Simulation summary

optB88-vdW//rev-vdW-DF2 run on Rh(CO)* dissociation into Rh* and CO* on O-precovered Rh(111) (7.9 O/nm²), in-plane cell area 1.01 nm² (remark: the same calculation in rev-vdW-DF2 missed its lab check on clean surfaces' barriers; the layer rearranges into a higher form than its reference, and a lower one may exist; the search may have missed a lower arrangement of the layer) finished: activation energy (E_a) relative to the adsorbed reactant state = 0.77 eV, reverse activation barrier from the separately adsorbed products = 0.80 eV, change in apparent activation energy relative to the clean surface, both measured from the gas phase = 1.41 eV
CCSD(T)//ωB97X-D3(BJ) run on gas-phase dissociative ionization e⁻ + AlH2(OtBu) → AlH(OtBu)⁺ (rearranged) + H + 2 e⁻ (remark: not checked against measurements) finished: 0 K thermochemical limit for the reaction = 10.21 eV
r²SCAN+rVV10 run on amorphous SiOCN with 11 at.% H (Si40O40N18C10H14 model), one CH4 molecule, at the saddle point, passing through a ring of 9 Si, 6 N and 3 O at one cell's bottleneck, centered 1.74 Å from the nearest atom of the glass before gas insertion, closest approach H to H 1.84 Å (remark: the glass is a bond-switching model) finished: harmonic wavenumber ν̃ of the highest-frequency guest mode in a rigid glass matrix = 3360 cm-1, 2nd highest harmonic normal-mode frequency of the gas species with the glass network fixed = 3210 cm-1, 3rd highest harmonic vibrational wavenumber of the guest in the rigid glass = 3150 cm-1, 4th highest harmonic vibrational wavenumber of the guest in the rigid glass = 3040 cm-1, 5th highest harmonic vibrational wavenumber of the guest in the rigid glass = 1570 cm-1, 6th highest harmonic vibrational wavenumber of the guest in the rigid glass = 1550 cm-1
r²SCAN + harmonic transition-state theory run on O-vacancy defect near the interface of an amorphous Al2O3 film on amorphous InGaZnO4, 5.1 Å into the amorphous Al2O3 from interface 1, total charge +2, reaction: H in the O vacancy + H on a nearby anion → the vacancy + H2 (remark: one path at one site in one model; only H's modes are counted; no tunnelling; not checked against measurements) finished: deuterium kinetic isotope effect (k_H/k_D) on the forward rate constant at 125 °C = 3.2, deuterium kinetic isotope effect (k_H/k_D) on the forward rate constant at 400 °C = 2.2, deuterium kinetic isotope effect (k_H/k_D) for the backward reaction at 125 °C = 1.9, deuterium kinetic isotope effect (k_H/k_D) for the backward reaction at 400 °C = 1.9